Calculated properties

## O-terminated TiN(111) with 1 ML O on the sites of the next N layer and H on 1/3 of the O atoms, reaction C5H13O3Si* + H* → C5H14O3Si at a full inhibitor layer of trimethoxy(propyl)silane (bound by Si(nPr)(OMe)3 + H* → SiC5H13O2* + CH4O; 1.8 per nm²), 1.62 nm² surface unit cell
transition-state theory on optB88-vdW//r²SCAN+rVV10 results
remark: r2SCAN+rVV10 missed its lab check on layers' densities and losses; with estimated vibrations
log10(net TOF / s⁻¹) at 150 °C, without competing reactions: -21.6
log10(net TOF / s⁻¹) at 250 °C, without competing reactions: -13.6
log10(net TOF / s⁻¹) at 350 °C, without competing reactions: -8.2
log10(net TOF / s⁻¹) at 450 °C, without competing reactions: -4.4

## OH adsorbed on hydroxylated wurtzite ZnO(10-10), with 3.0 terminal OH, 3.0 bridging OH and 3.0 H2O per nm², not dissociated, surface concentration 0.75E14 cm-2
r²SCAN+rVV10 results
remark: not checked against measurements; the gap nearly closes, so it's sensitive to the cell and method; at best metastable, as a reacted form is lower in r2SCAN+rVV10
Ead (negative values indicate attraction to the surface): -0.89 eV

## tetragonal intermetallic CuAl₂ [I4/mcm, no. 140], molybdenum diffusion by exchange with a vacancy, substitutional on the Al site, paired with V_Al
RPBE on r²SCAN geometries results
remark: not checked against measurements
binding energy of the solute–vacancy pair (positive values mean binding): 0.42 eV

## bare (0001) face of ruthenium, reaction CHO2* + H2 → HCOOH + H* at a full inhibitor layer of HCOOH (bound by HCOOH → CHO2* + ½ H2; 7.6 per nm²), 1.57 nm² surface unit cell
RPBE//r²SCAN+rVV10 results
remark: r2SCAN+rVV10 missed its lab check on layers' densities and losses
activation barrier relative to the adsorbed state: 0.76 eV
transition-state energy relative to the separated reactants: 0.97 eV
reaction energy to the adsorbed products, relative to the separated reactants: 0.71 eV
ΔE_rxn (separated reactants → separated products): -0.23 eV
energy required to desorb the gaseous product: -0.94 eV

## gas-phase dissociation ZnEt2(SMe2) → ZnEt(SMe2) + C2H5
PBE0-D3(BJ)//ωB97X-D3(BJ) results
remark: not checked against measurements
bond dissociation energy at 0 K: 2.73 eV

## a-InGaO (In:Ga = 1:1), Ga atom (bonded to 5 O; 3.21 Å from the defect) at an O vacancy holding two H (charge +2; as one H on metal and a hydroxyl; the missing O was bonded to 1 In and 2 Ga; nearest metals In at 2.0 Å, Ga at 2.2 Å, Ga at 2.2 Å, Ga at 3.2 Å and In at 3.3 Å)
HSE06 on r²SCAN geometries results
remark: such values missed their lab check; a learned potential made the glass; the structure isn't a minimum in HSE06
⁷¹Ga C_Q: 16.2 MHz

## e + PtF₂ → F + PtF+ + 2e (dissociative ionization, gas phase)
CCSD(T)//ωB97X-D3(BJ) results
remark: not checked against measurements; a ground state's spin is unsure
thermodynamic threshold (T = 0 K): 14.49 eV

## amorphous HfO₂ surface with OH at an areal density of 6.7 nm⁻², C atom (bonded to 2 O and C) of intact adsorbed acetic acid, coverage = 0.84/nm2
PBEsol ΔSCF on r²SCAN+rVV10 geometries results
remark: its lab check passed, but had no case like this; one small patch, and a learned potential made the glass; less sure, as electrons probably drifted into a level that the hole pulls down
C 1s core ionization energy (relative to the vacuum level of the surface with no adsorbate, calibrated using one experimental peak): 293.73 eV

## initially bare α-quartz SiO2(0001), closed by siloxane bridges, after replacing 2.8 O per nm² by 2 Cl each, 1.44 nm² cell
HSE06//r²SCAN+rVV10 results
remark: a rebuilt layer, which a real surface needn't reach
ΔV_vac relative to the unmodified surface, referenced to the bulk-like potential in the slab interior: 0.04 eV

## NiSi [Pnma], dissolved Ru, rich limits set by the pure elements or spontaneous vacancies, ignoring other compounds
r²SCAN results
remark: not checked against measurements
equilibrium interstitial diffusion activation energy Q in the Ni-rich limit, measured from its lowest-energy site: 3.83 eV
equilibrium interstitial diffusion activation energy Q in the Si-rich limit, measured from its lowest-energy site: 4.78 eV

## cubic BN, (Vac_B–Hᵢ) defect complex, energetically preferred configuration in each charge state
HSE results
remark: not checked against measurements
formation energy relative to the unstrained crystal at -1.5% hydrostatic volume strain, charge -1, Fermi energy at the valence band edge: 85 meV
formation energy relative to the unstrained crystal at +1.5% hydrostatic volume strain, charge -1, Fermi energy at the valence band edge: -93 meV
change in defect formation energy at +2% biaxial strain in the (001) plane, most favorable orientation, charge state -1, Fermi level at the VBM: -474 meV
E_form(ε = -1%) − E_form(ε = 0), uniaxial σ ∥ [110], q = -1, EF = EV, lowest-energy orientation: -40 meV
E_form(ε = +1%) − E_form(ε = 0), uniaxial σ ∥ [110], q = -1, EF = EV, lowest-energy orientation: -140 meV

## reaction Rh(C2H4)2Cp(g) + 9 NH3(g) → Rh(s) + 9 HCN(g) + 31/2 H2(g)
rev-vdW-DF2 results
remark: this method missed its lab check, putting depositions too far uphill
ΔEel for the reaction: 18.50 eV
Gibbs free energy of reaction at 200 °C and 1 bar partial pressure of each gas: 5.86 eV
Gibbs free energy of reaction at 300 °C and 1 bar partial pressure of each gas: 3.95 eV
Gibbs free energy of reaction at 400 °C and 1 bar partial pressure of each gas: 2.00 eV

## BH₃* + F* -> BH₂* + HF* on Mo (321)
r²SCAN+rVV10//rev-vdW-DF2 results
remark: not checked against measurements
reaction energy E_rxn, non-interacting separate adsorbates: 1.63 eV

## TiI₄ on the hydroxylated (0001) face of alpha-phase Al₂O₃ bearing 15.3 bridging OH nm⁻², not dissociated, surface concentration 0.73E14 cm-2
r²SCAN+rVV10 results
remark: not checked against measurements
Ead (negative values indicate attraction to the surface): -1.63 eV

## isolated system of one neutral technetium atom and one neutral cesium atom, zero of energy at infinitely separated atoms, lowest electronic state obtained
scalar-relativistic CCSD(T) results
remark: not checked against measurements
potential energy of interaction with the atoms 2.4 Å apart: 0.795 eV
potential energy of interaction with the atoms 2.6 Å apart: 0.112 eV

## reaction HN(CH3)2* → N(CH3)2* + H* on Si-terminated tetragonal MoSi2(112) precovered with 2.4 N(CH3)2 per nm², 1.24 nm² surface supercell
RPBE//rev-vdW-DF2 results
remark: any barrier to entering the layer is left out
ETS relative to the gas-phase reactant: 0.87 eV